Calculated properties

* MgYbSi (Pnma, orthorhombic), Ag dopant on a Mg site (Ag_{Mg}), 1 in 8: optB86b-vdW density of states within about 0.4 eV of the Fermi level 0.253 states/eV per atom
* La2Rh3Ge (P63/mmc), Sb substituting for Ge, 1 in 6: HSEsol density of states within about 0.4 eV of the Fermi level 0.510 states/eV per atom
* AgY5Mg4 (P4/mmm, tetragonal), La dopant on an Y site (La_{Y}) (site 3 of 3), 1 in 20: optB88-vdW density of states within about 0.4 eV of the Fermi level 1.044 states/eV per atom
* ScIn2S4 (Imma), neutral S vacancy (next to 2 In and 2 Sc), 28-atom cell: rMS-RPBEl density of states within about 0.4 eV of the Fermi level 0.301 states/eV per atom
* CuSO4 (copper sulfate) (P-42c, tetragonal), Cl dopant on an O site (Cl_{O}), 1 in 16: vdW-DF density of states within about 0.4 eV of the Fermi level 0.379 states/eV per atom, spin polarisation near the Fermi level -25.41 %, net spin moment of the cell 1.005 μB, largest spin moment on one atom 0.442 μB
* Al3NiPt2 (P-4m2, tetragonal), Pd dopant on a Pt site (Pd_{Pt}), 1 in 8: DFT-HSE06 density of states within about 0.4 eV of the Fermi level 0.367 states/eV per atom
* ZrTaO4 (P21/c): DFT (LDA) density of states within about 0.4 eV of the Fermi level 0.465 states/eV per atom
* Ti3NiS6 (P-31c): OFR2 density of states within about 0.4 eV of the Fermi level 0.450 states/eV per atom
* NbSn3TiS10 (P3m1, trigonal), neutral S vacancy (V_{S}) (site 7 of 10), 45-atom cell: DFT-r2SCAN density of states within about 0.4 eV of the Fermi level 0.191 states/eV per atom
* TlTi2C (P63/mmc, hexagonal): DFT-r2SCAN density of states within about 0.4 eV of the Fermi level 0.349 states/eV per atom
* Ni4Co3Fe3 (P3m1, trigonal): HLE17 density of states within about 0.4 eV of the Fermi level 0.888 states/eV per atom, spin polarisation near the Fermi level -74.94 %, largest spin moment on one atom 2.788 μB
* Cr4TaSc (F-43m, cubic), Ti dopant on a Sc site (Ti_{Sc}), 1 in 4: DFT-r2SCAN density of states within about 0.4 eV of the Fermi level 0.565 states/eV per atom
* Al3CuNi2 (P4/mmm, tetragonal), Mn dopant on a Cu site (Mn_{Cu}), 1 in 4: BLYP density of states within about 0.4 eV of the Fermi level 0.404 states/eV per atom, spin polarisation near the Fermi level -3.39 %, largest spin moment on one atom 1.590 μB
* Y4CNSe2 (P2/m), neutral Se vacancy (site 2 of 2), 32-atom cell: DFT-PBEsol density of states within about 0.4 eV of the Fermi level 0.324 states/eV per atom
* CuNbMg14 (P-6m2, hexagonal), neutral Mg vacancy (V_{Mg}) (next to 10 Mg and 2 Nb), 48-atom cell: DFT-PBEsol density of states within about 0.4 eV of the Fermi level 0.486 states/eV per atom
* LaPd6Cu6 (C2/m), neutral Cu vacancy (site 2 of 2), 26-atom cell: DFT-HSE06 density of states within about 0.4 eV of the Fermi level 0.223 states/eV per atom
* CrMo3Ta2C6 (P3m1, trigonal): DFT-r2SCAN density of states within about 0.4 eV of the Fermi level 0.426 states/eV per atom
* SrCaPt8B2 (P-31m), neutral Pt vacancy (6-fold site), 36-atom cell: r2SCAN+D3(BJ) density of states within about 0.4 eV of the Fermi level 0.448 states/eV per atom
* SnNiY (P31m, trigonal), neutral Ni vacancy (V_{Ni}) (next to 6 Sn and 3 Y), 27-atom cell: r2SCAN+rVV10 density of states within about 0.4 eV of the Fermi level 0.482 states/eV per atom
* Al6PtY2Ge4 (R-3m, rhombohedral), neutral Pt vacancy (V_{Pt}), 52-atom cell: r2SCAN+SOC density of states within about 0.4 eV of the Fermi level 0.235 states/eV per atom
* Cu4AgGd (F-43m, cubic), Li dopant on a Cu site (Li_{Cu}), 1 in 16: optPBE-vdW density of states within about 0.4 eV of the Fermi level 0.515 states/eV per atom, spin polarisation near the Fermi level -16.99 %, net spin moment of the cell 28.72 μB, largest spin moment on one atom 6.806 μB
* Pd6Se7Cl (Pm, monoclinic), far pair: DFT-r2SCAN density of states within about 0.4 eV of the Fermi level 0.534 states/eV per atom, interaction energy of the pair (negative for attraction) -0.050 eV
* ordered CoPtNi2Si0.5Ge1.5 (I4mm, tetragonal): DFT-r2SCAN density of states within about 0.4 eV of the Fermi level 0.747 states/eV per atom, energy of mixing from CoPtNi2Ge2 and CoPtNi2Si2 in the P4mm structure 2.252 meV/atom
* PdPt6Mg (Fm-3m, cubic), Li dopant on a Mg site (Li_{Mg}), 1 in 4: DFT-PBEsol density of states within about 0.4 eV of the Fermi level 0.977 states/eV per atom